Within DFT-PBEsol, TiMn2 (P63/mmc) (+3% uniaxial strain along [1-100]) is found to have a lattice parameter along the a axis of 4.762 Å, a unit cell dimension c of 7.663 Å, a ρ of 7.126 g/cm^3, a mean nearest-neighbour distance of 2.422 Å, a minimum first-shell distance around Ti of 2.712 Å and a longest Ti bond length in the first coordination shell of 2.917 Å. Experimentally, unstrained TiMn2 (C14, P63/mmc) has a = 4.832, c = 7.93 Å. Within DFT-PBEsol, SeMoO6 (#123) (at 2.5 GPa) is found to have a lattice parameter along the a axis of 3.717 Å, a unit cell dimension c of 7.341 Å, a ρ of 4.436 g/cm^3 and a mean nearest-neighbour distance of 1.834 Å. Within DFT (r2SCAN), Al (#225) is found to have a lattice parameter along the a axis of 3.989 Å, a ρ of 2.824 g/cm^3, a mean nearest-neighbour distance of 2.820 Å and a d_min(Al–any atom) of 2.820 Å. When it is measured, a = 4.05 Å and the density is 2.7 g/cm³ (cast). Sc2InN3 (#71) (at 6 GPa) was studied in DFT-PBE, where its lattice parameter along the a axis equals 3.221 Å, its lattice constant b equals 4.542 Å, its unit cell dimension c equals 9.587 Å, its ρ equals 5.843 g/cm^3, its mean nearest-neighbour distance equals 2.227 Å and its minimum first-shell distance around Sc equals 2.205 Å. Within PBE+D3(BJ), ScNbPS2 (#160) (-0.5% biaxial strain in the (0001) plane) is found to have a lattice parameter along the a axis of 3.486 Å, a unit cell dimension c of 26.29 Å, a ρ of 4.194 g/cm^3, a mean nearest-neighbour distance of 2.481 Å, a minimum first-shell distance around P of 2.520 Å and a longest P bond length in the first coordination shell of 2.650 Å. Within DFT-PBEsol, hcp Y (#194) (at 3 GPa) is found to have a lattice parameter along the a axis of 3.509 Å, a unit cell dimension c of 5.490 Å, a ρ of 5.043 g/cm^3, a mean nearest-neighbour distance of 3.412 Å, a minimum first-shell distance around Y of 3.412 Å and a longest Y bond length in the first coordination shell of 3.509 Å. Measurements on Y (P63/mmc) at ambient pressure find a density of 4469 kg/m³ (293 K). Measurements on Y (α-Y, Mg type, P63/mmc) at ambient pressure find a = 3.648, c = 5.732 Å. Ga2NP (#156) was studied in DFT-PBEsol, where its lattice parameter along the a axis equals 3.504 Å, its unit cell dimension c equals 5.845 Å, its ρ equals 4.929 g/cm^3 and its mean nearest-neighbour distance equals 2.065 Å. Within rev-vdW-DF2, GeBi3SbTe7 (P3m1) (+1.2% uniaxial strain along [11-20]) is found to have a lattice parameter along the a axis of 4.372 Å, a unit cell dimension c of 23.78 Å, a ρ of 7.181 g/cm^3, a mean nearest-neighbour distance of 3.071 Å, a minimum first-shell distance around Bi of 3.077 Å and a longest Bi bond length in the first coordination shell of 3.277 Å. PbPdS2 (Imma) (at 4 GPa) was studied in DFT (r2SCAN), where its lattice parameter along the a axis equals 6.492 Å, its lattice constant b equals 11.73 Å, its unit cell dimension c equals 4.335 Å, its ρ equals 7.603 g/cm^3, its mean nearest-neighbour distance equals 2.446 Å and its minimum first-shell distance around Pd equals 2.322 Å. Within DFT-PBEsol, TiTa4VC4 (#12) (+1% biaxial strain in the (001) plane) is found to have a lattice parameter along the a axis of 14.74 Å, a lattice constant b of 3.114 Å, a unit cell dimension c of 5.313 Å, a ρ of 11.96 g/cm^3, a mean nearest-neighbour distance of 2.142 Å and a minimum first-shell distance around Ti of 2.166 Å. NbInS2 (P-6m2) was studied in DFT-PBEsol, where its lattice parameter along the a axis equals 3.279 Å, its unit cell dimension c equals 8.641 Å, its ρ equals 5.611 g/cm^3 and its mean nearest-neighbour distance equals 2.529 Å. Within DFT-PBEsol, TaCrMo2N4 (#187) (-2.25% uniaxial strain along [11-20]) is found to have a lattice parameter along the a axis of 2.818 Å, a unit cell dimension c of 11.15 Å, a ρ of 10.56 g/cm^3, a mean nearest-neighbour distance of 2.111 Å, a minimum first-shell distance around Ta of 2.158 Å and a longest Ta bond length in the first coordination shell of 2.174 Å. Within PBE+D3(BJ), ordered In0.5Ga0.5Se (#164) (-1.2% biaxial strain in the (0001) plane) is found to have a lattice parameter along the a axis of 3.847 Å, a unit cell dimension c of 16.52 Å, a ρ of 5.372 g/cm^3, a mean nearest-neighbour distance of 2.561 Å, a minimum first-shell distance around Ga of 2.503 Å and a longest Ga bond length in the first coordination shell of 2.620 Å. Within DFT (r2SCAN), GeSi2O6 (#21) is found to have a lattice parameter along the a axis of 5.118 Å, a lattice constant b of 9.016 Å, a unit cell dimension c of 5.650 Å, a ρ of 2.864 g/cm^3, a mean nearest-neighbour distance of 1.622 Å and a minimum first-shell distance around Si of 1.606 Å. LaKO2 (#194) (at 0.5 GPa) was studied in DFT-PBEsol, where its lattice parameter along the a axis equals 3.736 Å, its unit cell dimension c equals 14.27 Å, its ρ equals 4.043 g/cm^3, its mean nearest-neighbour distance equals 2.436 Å, its minimum first-shell distance around La equals 2.434 Å and its longest La bond length in the first coordination shell equals 2.434 Å. Experiment gives LaKO2 (α-NaFeO2 type, R-3m) at ambient pressure a density of 4.68 g/cm³ (powder, directly measured, not X-ray density). ordered CdSe0.625Te0.375 (#156) (-2% biaxial strain in the (0001) plane) was studied in DFT-PBEsol, where its lattice parameter along the a axis equals 4.326 Å, its unit cell dimension c equals 29.38 Å, its ρ equals 5.850 g/cm^3, its mean nearest-neighbour distance equals 2.664 Å, its minimum first-shell distance around Te equals 2.751 Å and its longest Te bond length in the first coordination shell equals 2.809 Å. Within DFT-PBEsol, Hf2TiN3 (#164) (-3% biaxial strain in the (0001) plane) is found to have a lattice parameter along the a axis of 3.035 Å, a unit cell dimension c of 7.789 Å, a ρ of 11.94 g/cm^3, a mean nearest-neighbour distance of 2.167 Å, a minimum first-shell distance around Hf of 2.200 Å and a longest Hf bond length in the first coordination shell of 2.216 Å. Within DFT-PBEsol, ordered Ge0.4375Si0.5625 (#6) (+2.4% biaxial strain in the (010) plane) is found to have a lattice parameter along the a axis of 8.026 Å, a lattice constant b of 3.882 Å, a unit cell dimension c of 12.03 Å, a ρ of 3.577 g/cm^3, a mean nearest-neighbour distance of 2.407 Å and a minimum first-shell distance around Ge of 2.418 Å. Within PBE+D3(BJ), beta-InSe (P63/mmc) (-0.8% biaxial strain in the (0001) plane) is found to have a lattice parameter along the a axis of 4.001 Å, a unit cell dimension c of 16.86 Å, a ρ of 5.508 g/cm^3, a mean nearest-neighbour distance of 2.654 Å, a minimum first-shell distance around Se of 2.654 Å and a longest Se bond length in the first coordination shell of 2.654 Å. When unstrained InSe (hexagonal, P63/mmc) is measured, the density is 5.55 g/cm³. When unstrained InSe (β, P63/mmc) is measured, a = 4, c = 16.62 Å (exfoliated flakes, X-ray diffraction). Within DFT-PBEsol, ordered In0.5Al0.5Sb (#8) (+1% uniaxial strain along [010]) is found to have a lattice parameter along the a axis of 21.98 Å, a lattice constant b of 4.130 Å, a unit cell dimension c of 7.057 Å, a ρ of 6.308 g/cm^3, a mean nearest-neighbour distance of 2.882 Å and a minimum first-shell distance around Sb of 2.823 Å. Within PBE+D3(BJ), In3GaTe2Se2 (#156) (+1% biaxial strain in the (0001) plane) is found to have a lattice parameter along the a axis of 4.171 Å, a unit cell dimension c of 16.60 Å, a ρ of 5.493 g/cm^3, a mean nearest-neighbour distance of 2.694 Å, a minimum first-shell distance around Ga of 2.621 Å and a longest Ga bond length in the first coordination shell of 2.706 Å. Within DFT (r2SCAN), KLaSiS4 (#11) (-1.5% uniaxial strain along [100]) is found to have a lattice parameter along the a axis of 6.513 Å, a lattice constant b of 6.640 Å, a unit cell dimension c of 8.762 Å, a ρ of 3.069 g/cm^3, a mean nearest-neighbour distance of 2.387 Å and a minimum first-shell distance around La of 2.886 Å. When unstrained KLaSiS4 (monoclinic) is measured, the density is 3.127 g/cm³ (single crystal, from X-ray cell). Mn3GaN (Pm-3m) was studied in DFT-PBEsol, where its lattice parameter along the a axis equals 3.726 Å, its ρ equals 7.981 g/cm^3 and its mean nearest-neighbour distance equals 2.017 Å. When Mn3GaN (Pm-3m) is measured, a = 3.885 Å (cubic, 298 K). Within rev-vdW-DF2, Sn2Si4C3Ge3 (P3m1) (remark: doubtful) is found to have a lattice parameter along the a axis of 3.365 Å.